triclinic Cd3 Sn1 Te5 [P1]
functional: r2SCAN+rVV10
magnetic moment: 0.00 Bohr magnetons per atom

In2(CN2)3 [P312]
functional: DFT-r2SCAN
magnetic moment: 0.00 Bohr magnetons per atom